Task: estimate the r2SCAN meta-GGA result for Cu1 Mg4 Ni1 (P4/mcc, tetragonal).
Answer: D(E) averaged from about 0.4 eV below to about 0.4 eV above E_F 0.376 states/eV per atom

Task: estimate the DFT (PBEsol) result for a (11-20)-oriented Co1 Cu3 Ni4 surface (P3m1, trigonal) (4.9 Å film).
Answer: surface energy σ 2.45 J m-2

Q: What does PBEsol+DMFT give for Hf3 Se9 Te1 V2 (P3m1, trigonal)?
A: The maximum dynamically screened moment of a d shell in the paramagnetic state is 1.174 μB and the instantaneous d-shell moment (maximum over sites) is 2.116 μB.

Q: What does DFT (PBEsol) give for Li substituting for Pd in Y2Pd2In (P4/mbm) (1 in 12)?
A: The D(E) averaged from about 0.4 eV below to about 0.4 eV above E_F is 0.612 states/eV per atom.

Q: What does r2SCAN meta-GGA give for V_In⁰ (2-fold site) in In5 Rh2 Zn1 (P4₂/m, tetragonal) (32-atom cell, from the pure elements)?
A: The energy of formation is 1.35 eV.

Task: estimate the rev-vdW-DF2 result for Mo1 S1 Se2 Te1 W1 (Cm, monoclinic).
Answer: average electron effective mass 0.60 m_e

Task: estimate the r2SCAN meta-GGA result for B4 Mo3 V1 (Pm, monoclinic).
Answer: speed of sound (shear waves, polycrystal) 4.811 km s⁻¹ and θ_D^el 738.2 K

Task: estimate the r2SCAN meta-GGA result for the (010) surface of In2AlAs3 (Imm2) (6.3 Å film).
Answer: surface energy σ 0.67 J m-2

Q: What does r2SCAN meta-GGA give for a (110)-oriented Cu1 In1 Rh1 Zr1 surface (F-43m, cubic) (6.8 Å film)?
A: The average distance from each atom to its closest neighbor is 2.698 Å, the slab thickness between the outermost nuclei is 4.717 Å and the minimum nearest-neighbour distance is 2.615 Å.

Task: estimate the r2SCAN+rVV10 result for As5 Ga1 In6 N2 (Cm, monoclinic).
Answer: D(E) averaged from about 0.4 eV below to about 0.4 eV above E_F 0.096 states/eV per atom

Task: estimate the MEAM (force field) result for Ag3Cu2 (I4/mmm).
Answer: bulk modulus K 123 GPa

Task: estimate the WC result for Al_Si in Cs2 H6 Si1 (Fm-3m, cubic) (1 in 8) (remark: doubtful: it includes the strain energy of another functional's geometry).
Answer: ΔE_sub 1.89 eV

Task: estimate the DFT (PBEsol) result for a (010)-oriented As2 Ga3 In1 P2 surface (Cm, monoclinic) (4.0 Å film).
Answer: surface energy σ 0.58 J m-2

Task: estimate the DSH result for V_I⁰ (4-fold site) in I1 O2 (P2₁/c, monoclinic) (24-atom cell).
Answer: calculated ε(lowest unoccupied) − ε(highest occupied) 2.782 eV, total spin magnetic moment of the cell 1 μB and highest spin moment of any atom 0.374 μB

Task: estimate the PET-OMat-S (machine-learned potential) result for C3 Mo1 N1 Ti3 (R3m, rhombohedral).
Answer: lowest zone-center optical phonon frequency (negative if imaginary) 121.2 cm⁻¹

Task: estimate the DFT-LDA result for Oᵢ⁰ in ordered PbS₀.₇₅Se₀.₂₅ (Cmmm, orthorhombic) (32-atom cell).
Answer: calculated ε(lowest unoccupied) − ε(highest occupied) 0.182 eV and calculated largest gap near E_F 0.267 eV

Q: What does DFT (PBEsol) give for TlCoCl₃ (thallium cobalt trichloride) (P6₃/mmc, hexagonal)?
A: The D(E) averaged from about 0.4 eV below to about 0.4 eV above E_F is 0.703 states/eV per atom, the spin polarisation near the Fermi level is -70.32 % and the highest spin moment of any atom is 2.431 μB.

Q: What does r2SCAN meta-GGA give for the (100) surface plane of KMnCl₃ (potassium manganese trichloride) (P4/mbm, tetragonal) (10.3 Å film) (remark: not the ground state)?
A: The electron affinity (EA) is 3.56 eV.

Q: What does DFT (PBEsol) give for B1 Pt6 Sb1 Sr2 (R-3m, rhombohedral)?
A: The D(E) averaged from about 0.4 eV below to about 0.4 eV above E_F is 0.307 states/eV per atom.

Q: What does MACE-MPA-0 (machine-learned potential) give for H1 I1 O1 Sr1 (P6₃mc, hexagonal)?
A: The volume is 23.4 Å³/atom.

Task: estimate the HSE06 hybrid DFT result for Cd_Zn in Ni1 Pd2 Sc4 Zn1 (R-3m, rhombohedral) (1 in 4).
Answer: D(E) averaged from about 0.4 eV below to about 0.4 eV above E_F 0.543 states/eV per atom

Q: What does DFT-LDA give for a (100)-oriented Ag3 Au4 In2 surface (C2/m, monoclinic) (8.8 Å film)?
A: The calculated VBM–CBM gap is 0.00 eV.

Task: estimate the HSE06 hybrid DFT result for a (100)-oriented Co1 Ni4 Pd3 surface (I4/mmm, tetragonal) (3.7 Å film) (remark: doubtful: it includes the strain energy of another functional's geometry).
Answer: surface energy σ 1.43 J m-2

Task: estimate the r2SCAN+rVV10 result for a (001)-oriented In1 N3 Sc1 Y1 surface (P4/nmm, tetragonal) (13.9 Å film).
Answer: surface energy σ 1.16 J m-2